Simulation summary

According to PBEsol, Si_Bi in a sheet of Bi2Te3 (dibismuth tritelluride) (12.5% Si substitution) has a vertical distance between the top and bottom atoms of 7.579 angstrom, a mean distance between the dopant and its 6 nearest neighbours of 2.851 angstrom and a relative variation of the area per atom of -2.262 %.
According to PBE, neutral Te_Se in a sheet of InGaSeTe (simulation box of 36 atoms) has a vertical distance between the top and bottom atoms of 5.481 angstrom, a mean outward NN displacement Δr around the defect of 0.036 angstrom and a maximum atomic displacement in the host lattice of 0.055 angstrom.
At the PBE level, neutral V_I in a sheet of PbFI (+1.5% in-plane biaxial strain, 24-atom supercell) shows a vertical distance between the top and bottom atoms of 6.136 angstrom, a mean outward NN displacement Δr around the defect of 0.011 angstrom and a maximum atomic displacement in the host lattice of 0.158 angstrom.
According to rev-vdW-DF2, a nanosheet of hexagonal BAs (boron monoarsenide) (P6_3/mmc, #194) (N = 4 layers) (remark: doubtful) has a vertical distance between the top and bottom atoms of 11.11 angstrom.
According to PBEsol, neutral V_Te (next to 3 Bi) in a sheet of GeBi2Te4 (simulation box of 28 atoms) has a vertical distance between the top and bottom atoms of 11.05 angstrom, a mean outward NN displacement Δr around the defect of -0.100 angstrom and a maximum atomic displacement in the host lattice of 0.159 angstrom.
According to PBEsol, a neutral Hf vacancy in a sheet of HfTe3 (32-atom cell) has a vertical distance between the top and bottom atoms of 6.995 angstrom, a mean outward NN displacement Δr around the defect of -0.088 angstrom and a maximum atomic displacement in the host lattice of 0.615 angstrom.
At the r2SCAN level, a neutral Bi vacancy in a sheet of BiSbSe3 (35-atom cell) shows a vertical distance between the top and bottom atoms of 7.052 angstrom, a mean outward NN displacement Δr around the defect of 0.083 angstrom and a maximum atomic displacement in the host lattice of 0.292 angstrom.
At the PBEsol level, In_Pt in a sheet of PtSe2 (platinum(IV) selenide) (25% In substitution) shows a vertical distance between the top and bottom atoms of 2.776 angstrom, a mean distance between the dopant and its 6 nearest neighbours of 2.712 angstrom and a relative variation of the area per atom of 1.760 %.